First-principles data

Task: estimate the DFT (r2SCAN) result for orthorhombic Sr3Ca2PtCd2 (No. 69).
Answer: volumetric mass density 4.70 g/cc, E_hull (compound itself excluded from the hull) 59 meV/atom, E_coh 2.60 eV per atom and density of states at the Fermi level 0.78 per eV per atom